First-principles data

Q: What does PBEsol give for an isolated Ir adatom on strained Ti(0001) (in-plane εxx = εyy = −3%) (remark: a lower site may have been missed; probably depends on the cell's size; the program warned about an electronic state; the clean slab's structure differs between functionals)?
A: The nearest-neighbor Ti distance at the saddle point of the minimum-barrier hop is 2.29 Å, the zTS − z_top(clean) for the lowest-barrier hop is 1.31 Å and the Hirshfeld spin moment (absolute value) of the diffusing adatom at the top of the lowest hopping barrier is 0.00 μ_B.

Q: What does r2SCAN+rVV10 give for a single Mo adatom on Al(111) with Ti in a quarter of its top layer (remark: the added element's arrangement is assumed)?
A: The shortest distance to an Ti atom at the most stable adsorption site is 2.19 Å, the zad − z_top(clean) at the lowest-energy site is 1.58 Å and the absolute value of the Hirshfeld-projected spin moment on the adatom, most stable site is 0.40 μ_B.